* Ta5Ru6Rh (Immm): r2SCAN D_calc 14.47 g/cm³, energy above the convex hull of competing phases 31 meV atom⁻¹, energy of cohesion 7.33 eV per atom, density of states at the Fermi level 0.51 per eV per atom
* Mg6Ni16Si7 (Fm-3m), (210) surface, no spin: r2SCAN γ_surf 2.0 J m⁻²